amorphous As27Ge22Se51 / r2SCAN with HSE06's shift (remark: a learned potential made the glass; this method failed a lab check: Tauc gap, between like materials) / computed Tauc gap 1.46 eV
melt-quenched amorphous Si0.6Al0.23Ca0.17O0.543N0.781 / r2SCAN with HSE06's shift (remark: a learned potential made the glass) / computed Tauc gap 5.11 eV / refractive index at 633 nm 1.857
melt-quenched amorphous 47.1La2O3-29.4SiO2-23.5HfO2 (mol%) / r2SCAN with HSE06's shift (remark: a learned potential made the glass) / computed Tauc gap 5.56 eV / refractive index at 633 nm 1.975
melt-quenched amorphous 33.9Nb2O5-23.6Ta2O5-42.5TiO2 (mol%) / r2SCAN with HSE06's shift (remark: a learned potential made the glass) / computed Tauc gap 4.26 eV / refractive index at 633 nm 2.189
melt-quenched amorphous 60La2O3-40HfO2 (mol%) / r2SCAN with HSE06's shift (remark: a learned potential made the glass) / computed Tauc gap 5.15 eV / refractive index at 633 nm 2.079
melt-quenched amorphous Hf0.67Si0.21Al0.12O1.293N0.431 / r2SCAN with HSE06's shift (remark: a learned potential made the glass) / computed Tauc gap 4.25 eV / refractive index at 633 nm 2.093
melt-quenched amorphous 71HfO2-19.7SiO2-9.3Nb2O5 (mol%) / r2SCAN with HSE06's shift (remark: a learned potential made the glass) / computed Tauc gap 4.35 eV / refractive index at 633 nm 2.018
melt-quenched amorphous 26.6Al2O3-46.8HfO2-26.6ZrO2 (mol%) / r2SCAN with HSE06's shift (remark: a learned potential made the glass) / computed Tauc gap 5.43 eV / refractive index at 633 nm 1.982
amorphous Ge25Se75 / r2SCAN with HSE06's shift (remark: a learned potential made the glass; this method failed a lab check: Tauc gap, between like materials) / computed Tauc gap 1.70 eV
melt-quenched amorphous 30.7Al2O3-47.1CaO-22.2SiO2 (mol%) / r2SCAN with HSE06's shift (remark: a learned potential made the glass) / computed Tauc gap 5.76 eV / refractive index at 633 nm 1.669
melt-quenched amorphous Zr0.64Al0.23Hf0.13O1.515N0.247 / r2SCAN with HSE06's shift (remark: a learned potential made the glass) / computed Tauc gap 3.92 eV / refractive index at 633 nm 2.207
melt-quenched amorphous 67.8TiO2-21.1HfO2-8.3Nb2O5-2.8Ga2O3 (mol%) / r2SCAN with HSE06's shift (remark: a learned potential made the glass) / computed Tauc gap 4.04 eV / refractive index at 633 nm 2.353
melt-quenched amorphous As45Te35Se15S5 / r2SCAN with HSE06's shift (remark: a learned potential made the glass; this method failed a lab check: Tauc gap, between like materials) / computed Tauc gap 0.882 eV
melt-quenched amorphous 85.2HfO2-9.3Sc2O3-5.5SiO2 (mol%) / r2SCAN with HSE06's shift (remark: a learned potential made the glass) / computed Tauc gap 5.52 eV / refractive index at 633 nm 2.074
melt-quenched amorphous Si0.8Al0.2O0.345N1.036 / r2SCAN with HSE06's shift (remark: a learned potential made the glass) / computed Tauc gap 4.71 eV / refractive index at 633 nm 1.915
melt-quenched amorphous 24.2Nb2O5-41HfO2-34.8ZrO2 (mol%) / r2SCAN with HSE06's shift (remark: a learned potential made the glass) / computed Tauc gap 4.34 eV / refractive index at 633 nm 2.177
melt-quenched amorphous 55HfO2-45SrO (mol%) / r2SCAN with HSE06's shift (remark: a learned potential made the glass) / computed Tauc gap 5.37 eV / refractive index at 633 nm 1.920
melt-quenched amorphous 32.4HfO2-15.6La2O3-28.9SiO2-23.1ZrO2 (mol%) / r2SCAN with HSE06's shift (remark: a learned potential made the glass) / computed Tauc gap 5.61 eV / refractive index at 633 nm 1.955
amorphous Hf77Ta17Al6 oxide / r2SCAN with HSE06's shift (remark: a learned potential made the glass) / computed Tauc gap 4.97 eV / refractive index at 633 nm 2.101
melt-quenched amorphous 29Ta2O5-37.4TiO2-33.5ZrO2 (mol%) / r2SCAN with HSE06's shift (remark: a learned potential made the glass) / computed Tauc gap 4.43 eV / refractive index at 633 nm 2.208
amorphous Si62Mg17B11Al10 oxynitride with 20% N / r2SCAN with HSE06's shift (remark: a learned potential made the glass) / computed Tauc gap 5.68 eV / refractive index at 633 nm 1.618
melt-quenched amorphous Ge31Sb14Se55 / r2SCAN with HSE06's shift (remark: a learned potential made the glass; this method failed a lab check: Tauc gap, between like materials) / computed Tauc gap 1.02 eV
melt-quenched amorphous Sb17In16Ge14Te53 / r2SCAN with HSE06's shift (remark: a learned potential made the glass; this method failed a lab check: Tauc gap, between like materials) / computed Tauc gap 0.557 eV
melt-quenched amorphous 57.5Y2O3-42.5TiO2 (mol%) / r2SCAN with HSE06's shift (remark: a learned potential made the glass) / computed Tauc gap 4.53 eV / refractive index at 633 nm 2.107
amorphous Ge35As17Se48 / r2SCAN with HSE06's shift (remark: a learned potential made the glass; this method failed a lab check: Tauc gap, between like materials) / computed Tauc gap 1.07 eV
melt-quenched amorphous 33.3Al2O3-66.7TeO2 (mol%) / r2SCAN with HSE06's shift (remark: a learned potential made the glass) / computed Tauc gap 3.96 eV / refractive index at 633 nm 1.932
melt-quenched amorphous Ge38Te46S16 / r2SCAN with HSE06's shift (remark: a learned potential made the glass; this method failed a lab check: Tauc gap, between like materials) / computed Tauc gap 0.592 eV
melt-quenched amorphous 50.8Al2O3-43.8ZrO2-5.5Sc2O3 (mol%) / r2SCAN with HSE06's shift (remark: a learned potential made the glass) / computed Tauc gap 5.48 eV / refractive index at 633 nm 1.876
melt-quenched amorphous 82SiO2-6P2O5-8.7MgO-3.3K2O (mol%) / r2SCAN with HSE06's shift (remark: a learned potential made the glass) / computed Tauc gap 7.23 eV / refractive index at 633 nm 1.473
amorphous Si73Y11Al10Mg6 oxynitride with 20% N / r2SCAN with HSE06's shift (remark: a learned potential made the glass) / computed Tauc gap 5.47 eV / refractive index at 633 nm 1.697
amorphous Zr90Ti10 oxide / r2SCAN with HSE06's shift (remark: a learned potential made the glass) / computed Tauc gap 4.66 eV / refractive index at 633 nm 2.214
melt-quenched amorphous Si0.92Zr0.08O1.714N0.19 / r2SCAN with HSE06's shift (remark: a learned potential made the glass) / computed Tauc gap 5.31 eV / refractive index at 633 nm 1.571